DFT results

Y₂HfAs₃ (P-3m1) by rev-vdW-DF2 → D(E) averaged from about 0.2 eV below to about 0.2 eV above E_F 0.285 states/eV per atom
PrAuSn (P6₃mc) by HSEsol → D(E) averaged from about 0.2 eV below to about 0.2 eV above E_F 0.103 states/eV per atom, spin polarization ratio near the Fermi energy 69.73 %, maximum atom-resolved spin moment 2.010 Bohr magnetons
ZrRhPdAl (F-43m) by DFT-PBEsol → D(E) averaged from about 0.2 eV below to about 0.2 eV above E_F 0.682 states/eV per atom, average band velocity magnitude at E_F 3.945 10⁵ m/s, unscreened plasma energy averaged over polarisation directions 4.199 eV, ρ × λ (directional average) 11.31 10⁻¹⁶ Ω m²
Ta₃Co₂In₃ (P-62m) by DFT-PBEsol → D(E) averaged from about 0.2 eV below to about 0.2 eV above E_F 0.543 states/eV per atom, spin polarization ratio near the Fermi energy -16.49 %, G_H 76.05 GPa, aggregate Young's modulus Y (VRH) 198.4 GPa, elastic stiffness coefficient c11 262.2 GPa, elastic stiffness coefficient c12 113.0 GPa
TiIrRuCu (Pmmm) by DFT (LDA) → D(E) averaged from about 0.2 eV below to about 0.2 eV above E_F 0.984 states/eV per atom, average band velocity magnitude at E_F 3.175 10⁵ m/s
Cu5Ge (R32) by DFT-PBEsol → D(E) averaged from about 0.2 eV below to about 0.2 eV above E_F 0.279 states/eV per atom, unscreened plasma energy averaged over polarisation directions 6.231 eV, Drude ħω_p (ab-plane component) 6.218 eV, unscreened plasma frequency along c 6.255 eV, ρ × λ (directional average) 10.45 10⁻¹⁶ Ω m², in-plane ρλ product 9.944 10⁻¹⁶ Ω m²
CdZnSn₂Bi₄ (I-4), under 4.5 GPa by DFT-PBEsol → D(E) averaged from about 0.2 eV below to about 0.2 eV above E_F 0.086 states/eV per atom
TaW₂Ti (C2/m) by DFT (LDA) → D(E) averaged from about 0.2 eV below to about 0.2 eV above E_F 1.155 states/eV per atom, average band velocity magnitude at E_F 4.411 10⁵ m/s
ZrPtCoAl (F-43m) by HISS (remark: not the ground state) → D(E) averaged from about 0.2 eV below to about 0.2 eV above E_F 0.090 states/eV per atom, spin polarization ratio near the Fermi energy 96.72 %, maximum atom-resolved spin moment 1.909 Bohr magnetons
HfSn₂Se₆ (R-3), +1.2% strain applied along the [11-20] axis by rVV10 → D(E) averaged from about 0.2 eV below to about 0.2 eV above E_F 0.315 states/eV per atom, strain energy E_s 0.827 meV atom⁻¹, uniaxial stress σ (positive in tension) 0.755 GPa
SrYAl₄ (F-43m), +1% biaxial (110) strain at constant perpendicular cell length by DFT-HSE06 → D(E) averaged from about 0.2 eV below to about 0.2 eV above E_F 0.465 states/eV per atom, strain energy E_s 2.139 meV atom⁻¹, average in-plane stress (σ_xx + σ_yy)/2 (tensile > 0) 1.566 GPa
ScZrRuCu (F-43m), on the lattice of ScZrRuIr by DFT-HSE06 → D(E) averaged from about 0.2 eV below to about 0.2 eV above E_F 0.482 states/eV per atom